* ZrFe3 [P6_3/mmc, no. 194]: r²SCAN mean atomic volume 14.3 Å^3/atom
* PbDy2Te4 [Pnma]: r2SCAN+rVV10 mean atomic volume 33.8 Å^3/atom